Calculated properties

* free-standing (001) slab of polar orthorhombic (Pca21) Hf0.5Zr0.5O2 with 6 cation layers, NH3 coverage of 1 per 26 Å² on each side, polar axis along [001], Hf and Zr on alternating planes, faces identified by the as-cut polarization: one-shot HSE06 on r2SCAN+rVV10 orbitals and geometries (remark: not checked against measurements; the film left that phase as it relaxed, and what it became depends on the search) surface excess energy per unit area relative to the parent crystal and gaseous NH3 at 0 K, averaged over both sides 0.822 J/m², E − E_ref (ref.: bulk monoclinic P21/c with isolated NH3 at 0 K) 292.8 meV per cation
* free-standing (001) slab of polar orthorhombic (Pca21) HfO2 with 6 cation layers, c as polar axis, both surfaces NH-substituted (2 NH for 2 O per 26 Å² on each), P+ and P− faces as cut: r2SCAN+rVV10 (remark: not checked against measurements; the film left that phase as it relaxed, and what it became depends on the search) area-normalized excess energy ΔE/2A (average of both faces, relative to the crystal and free NH3 and H2O at 0 K) 3.173 J/m², energy above the monoclinic bulk (space group P21/c), with NH3 and H2O referenced to the free molecules at 0 K 909.5 meV per cation
* free-standing (111) slab of polar orthorhombic (Pca21) ZrO2 with 5 cation layers, polar c axis, 1×2 supercell, 1 OH⁻ adsorbed on the positive surface and as many H⁺ on the negative surface per 92 Å² cell: r2SCAN on r2SCAN+rVV10 geometries (remark: not checked against measurements; includes the effect of the field from its faces' net charge) surface excess energy per unit area relative to the parent crystal and gaseous H2O at 0 K, averaged over both sides 1.133 J/m², E − E_ref (ref.: bulk monoclinic P21/c with isolated H2O at 0 K) 373.4 meV per cation, H2O adsorption energy per pair of charges placed on the faces, relative to the clean slab (negative if exothermic) -2.468 eV